amorphous Ga-Zn oxide (Ga:Zn = 2:1), O atom (bonded to 1 Ga and 2 Zn; 3.19 Å from the defect) at an O vacancy holding one H (charge -1; as H on metal; the missing O was bonded to 2 Ga and 1 Zn; nearest metals Ga at 1.8 Å, Ga at 1.9 Å, Ga at 3.1 Å, Ga at 3.1 Å and Zn at 3.3 Å) by DFT (r2SCAN) (remark: such values missed their lab check; a learned potential made the glass; metals trap two of the electrons; the sign means little, as η is near 1) → quadrupole coupling C_Q of ¹⁷O -3.88 MHz, field-gradient asymmetry η 1
amorphous In-Ga-O with In:Ga = 1:5, O atom (bonded to 3 Ga at 1.87 to 1.96 Å), defect-free quenched configuration #6 by DFT (r2SCAN) (remark: such values missed their lab check; a learned potential made the glass) → quadrupole coupling C_Q of ¹⁷O 4.96 MHz, field-gradient asymmetry η 0.10
amorphous In-Ga-O with In:Ga = 1:2, O atom (bonded to 1 In and 3 Ga; 2.82 Å from the defect) at an O vacancy (charge 0; the missing O was bonded to 2 In and 2 Ga; nearest metals In at 1.8 Å, Ga at 2.1 Å, Ga at 2.1 Å, In at 2.6 Å and Ga at 3.3 Å) by DFT (r2SCAN) (remark: such values missed their lab check; a learned potential made the glass) → quadrupole coupling C_Q of ¹⁷O -3.63 MHz, field-gradient asymmetry η 0.58
amorphous InGaZnO4 cooled from the melt at 3 K/ps, O atom (bonded to 1 In, 1 Ga and 1 Zn; 3.15 Å from the defect) at interstitial H (charge -1; as H on metal; nearest metals In at 1.8 Å, Zn at 2.5 Å, Ga at 2.9 Å, In at 3.1 Å and Ga at 3.1 Å) by DFT (r2SCAN) (remark: such values missed their lab check; a learned potential made the glass; usually not the lowest form at this charge; includes a lasting rearrangement of the glass) → quadrupole coupling C_Q of ¹⁷O 6.03 MHz, field-gradient asymmetry η 0.43
amorphous oxide with a metal composition of In:Ga:Zn = 1:4:1, O atom (bonded to 2 Ga and 1 Zn; 2.67 Å from the defect) at an O vacancy holding one H (charge -1; as H on metal; the missing O was bonded to 1 In, 1 Ga and 1 Zn; nearest metals Ga at 1.5 Å, In at 1.8 Å, Zn at 2.3 Å, In at 3.4 Å and Ga at 3.6 Å) by LAK on r²SCAN geometries (remark: such values missed their lab check; a learned potential made the glass; metals trap two of the electrons, and in HSE06 such forms are almost never as stable as charge +1) → quadrupole coupling C_Q of ¹⁷O 4.87 MHz
amorphous In-Ga-O with In:Ga = 2:1, O atom (bonded to 2 In and 1 Ga; 3.98 Å from the defect) at an O vacancy holding one H (charge +1; as H on metal; the missing O was bonded to 4 In; nearest metals In at 2.2 Å, In at 2.2 Å, In at 2.4 Å, In at 2.6 Å and In at 3.6 Å) by HSE06 on r²SCAN geometries (remark: such values missed their lab check; a learned potential made the glass; the sign means little, as η is near 1) → quadrupole coupling C_Q of ¹⁷O 4.22 MHz
Ga2O3 in the amorphous phase, O atom (bonded to 3 Ga at 1.81 to 2.09 Å), defect-free quenched configuration #8 by DFT (r2SCAN) (remark: such values missed their lab check; a learned potential made the glass) → quadrupole coupling C_Q of ¹⁷O -5.49 MHz, field-gradient asymmetry η 0.60
amorphous oxide with a metal composition of In:Ga:Zn = 3:2:1, O atom (bonded to 2 In and 2 Zn at 1.93 to 2.22 Å), defect-free quenched configuration #4 by DFT (r2SCAN) (remark: such values missed their lab check; a learned potential made the glass) → quadrupole coupling C_Q of ¹⁷O 2.53 MHz, field-gradient asymmetry η 0.45